[r2SCAN] N_O + H near the interface of amorphous Al2O3 on amorphous In3GaZn2O8, 2.4 Å into the amorphous In3GaZn2O8 from interface 1 (remark: one site in one model; not checked against measurements): binding energy (positive if bound) relative to a free H atom (charge 0 before and after) = 4.68 eV, binding energy (positive if bound) relative to a free H atom (Fermi level at the CBM of amorphous In3GaZn2O8) = 4.68 eV
[harmonic transition-state theory on r2SCAN+rVV10//rev-vdW-DF2] surface reaction CHCHCCHC_ads → CHCCHC_ads + CH_ads over Ir(100) (remark: the same calculation in rev-vdW-DF2 missed its lab check on barriers): log10 of the forward rate constant in s⁻¹ (200 °C) = 0.2, log10 of the forward rate constant in s⁻¹ (300 °C) = 2.5, log10 of the forward rate constant in s⁻¹ (400 °C) = 4.1, log10 of the backward rate constant in s⁻¹ (300 °C, per site at unit coverages) = -2.4
[HSE06] α-quartz SiO2, complex of tin replacing silicon and sulfur replacing oxygen, net spin 1 μB at charge +3 and 0 μB at charge +2, in a metastable form at charge +3 (remark: it has rearranged away from the named sites; one charge is never the lowest (negative U); an unsure charge correction; such values missed their lab check): emission width at 0 K (electron capture at charge +3) = 0.59 eV
[r2SCAN] hexagonal La2O3 (P-3m1), Si on La's site next to interstitial O, charge -1, at a 4-fold site of O, C1 but nearly Cs symmetry, local vibrational mode: the 2nd highest of 5 (remark: the structure may be metastable in r2SCAN): share of the mode's kinetic energy (on the defect's Si) = 0.45, share of the mode's kinetic energy (on an O 1.67 Å from the defect's Si, the higher in share of 2 such) = 0.32, share of the mode's kinetic energy (on an O 1.67 Å from the defect's Si, the lower in share of 2 such) = 0.20, angle of the motion from the c axis (for the defect's Si) = 88 degrees
[r2SCAN+rVV10] Cl-passivated Ge(001)-(2×1), reaction BH3(g) + Cl* → BH2* + HCl(g) (exchange with a surface group; the two bonds swap partners) at a surface Sn atom next to Ge, 2.56 nm² cell: length of the new B-Sn bond in the product = 2.22 Å
[PBEsol on HSE06 geometries] ordered Hf0.5Zr0.5O2 (Pc), complex of yttrium replacing hafnium and gallium replacing hafnium, polar orthorhombic phase, Hf and Zr in alternate (001) planes, charge -1, spin 1/2, about C1 symmetry, nucleus: Hf with 7 O at 2.05 to 2.24 Å, 3.64 Å from the atom with the most spin (remark: a lower, rearranged state exists; the isotropic part lacks core polarization): isotropic ¹⁷⁷Hf hyperfine coupling a = -10.1 MHz, axial ¹⁷⁷Hf hyperfine coupling b (A∥ = a + 2b) = 0.18 MHz
[rev-vdW-DF2] NH3 on Mo(321) precovered with 1.2 ethylbenzene molecules per nm², 1.67 nm² cell, PhEt: ethylbenzene (remark: this method missed its lab check on clean surfaces; the clean surface's cell may differ in width): change in adsorption energy from the clean surface (positive if weaker) = 0.18 eV
[r2SCAN ΔSCF on HSE06 geometries] nitrided SiO2/4H-SiC (polar faces), C atom (bonded to 3 Si at 1.80 to 1.85 Å; 1.6 Å from the defect's centre; 0.9 Å into the 4H-SiC from the interface at the C face (000-1) of 4H-SiC) at interstitial H (charge -1; 0.5 Å into the amorphous SiO2 from the interface at the C face (000-1) of 4H-SiC) in a stack (remark: atoms' shifts narrowly missed their lab check; one small model of the interface; its carriers may lie in a trap of the stack's own; the H stays a proton, with its electrons on the stack's own atoms): core-level C 1s binding-energy shift (relative to the same atom without the defect) = -3.73 eV
[PBEsol ΔSCF on r2SCAN+rVV10 geometries] clean GaAs(110) surface, O atom (bonded to C and Si, and to Ga of the surface; one of 2 alike) of intact adsorbed Si(OEt)4, coverage 0.74 per nm² (remark: not checked against measurements): core-level O 1s binding-energy shift (relative to O bonded to C and Si in gaseous Si(OEt)4) = 0.40 eV
[LAK on r2SCAN geometries] amorphous In-Ga-Zn oxide (In:Ga:Zn = 1:3:6), O atom (bonded to 2 Ga and 1 Zn; 3.02 Å from the defect) at interstitial H (charge +1; as a hydroxyl; nearest metals Zn at 2.4 Å, Zn at 2.4 Å, Zn at 2.6 Å, Ga at 2.8 Å and Zn at 2.8 Å) (remark: such values missed their lab check; a learned potential made the glass; includes a lasting rearrangement of the glass): quadrupole coupling C_Q of ¹⁷O = 5.14 MHz
[PBEsol] anatase (TiO2), diffusion of interstitial gold, path: the lowest for long-range travel, charge +1 (remark: not checked against measurements): lowest principal value of the saddle's elastic dipole less the ground state's orientation average (positive if it expands the crystal) = -4.7 eV, middle principal value of the saddle's elastic dipole less the ground state's orientation average (positive if it expands the crystal) = 2.3 eV, highest principal value of the saddle's elastic dipole less the ground state's orientation average (positive if it expands the crystal) = 16.4 eV
[r2SCAN] ordinary Si-Si bond near the interface between SiO2 and Si(001) (model 2), 1.9 Å into the Si from interface 1, total charge +1, reaction: Si-H-Si → Si-Si + H on a nearby anion (remark: one path at one site in one model; not checked against measurements): forward barrier = 1.45 eV
[PBE0-D3(BJ)/SMD//B3LYP-D4] aqueous reaction CH3C(O)OOH + H12Si6 (SMILES [SiH2]1[SiH2][SiH2][SiH2][SiH2][SiH2]1) → CH3COOH + H12OSi6 (SMILES O1[SiH2][SiH2][SiH2][SiH2][SiH2][SiH2]1), undissociated molecules at 1 mol/L in pure water, no explicit solvent (remark: checked against only a few measurements): Gibbs energy of reaction at 25 °C = -451.8 kJ/mol
[RPBE] diffusion of the interstitial B along the coincidence interface of Al3Sc(111) with O-terminated α-quartz SiO2(0001), matched at 3:4 surface cells, rotated by 30°, SiO2 strained by 1.7% and 1.7% (remark: the same calculation in r2SCAN missed its lab check; an idealized interface; some host atoms leave their sites in the lowest form; may depend on the cell's width; depends on the coverage, as the displaced atoms near their own image; a lower structure may exist): migration barrier (along [10-1]) = 1.65 eV, migration barrier (along [-12-1]) = 1.65 eV, migration barrier in the easiest direction minus the bulk's = 0.08 eV, migration barrier in the easiest direction minus the bulk's, plus the segregation energy = -1.71 eV
[r2SCAN with half a core hole] amorphous In-Ga-Zn oxide (In:Ga:Zn = 3:2:1), O atom (of a hydroxyl; neighbours Zn at 2.08 Å (which has 4 O), In at 2.15 Å (6 O), In at 2.32 Å (6 O); H at 0.999 Å; 1.0 Å from the defect) at interstitial H (charge +1; as a hydroxyl; nearest metals In at 2.5 Å, Zn at 2.5 Å, Zn at 2.8 Å, In at 2.9 Å and In at 3.0 Å), 1 eV broadening, energy scale calibrated to ZnO's measured peak (remark: not checked against measurements; a learned potential made the glass): peak cross-section of the O K-edge absorption (1st of 3 peaks) = 0.68 Mb, peak cross-section of the O K-edge absorption (2nd of 3 peaks) = 1.33 Mb, peak cross-section of the O K-edge absorption (3rd of 3 peaks) = 0.58 Mb
[r2SCAN-D4/SMD//B3LYP-D4] reaction of the F⁻ anion with SiH2(GeH3)–GeH3 (model compound for SiGe) that cleaves the Si–Ge linkage in water, 4 further explicit waters, etchant at 1 mol/L, associative path (remark: this method missed its lab check): Gibbs energy of the reactant complex relative to the separated reactants (25 °C) = 25.8 kJ/mol, Gibbs energy of the first transition state relative to the separated reactants (Si-F forms, 25 °C) = 53.2 kJ/mol, Gibbs energy of the first intermediate relative to the separated reactants (adduct, 25 °C) = 44.0 kJ/mol, Gibbs energy of the second intermediate relative to the separated reactants (with the bond broken and a new group on the center, 25 °C) = 66.7 kJ/mol, Gibbs energy of the third intermediate relative to the separated reactants (with the bond broken and a new group on the center, 25 °C) = 71.1 kJ/mol, Gibbs energy of the fourth transition state relative to the separated reactants (H transfer, 25 °C) = 71.3 kJ/mol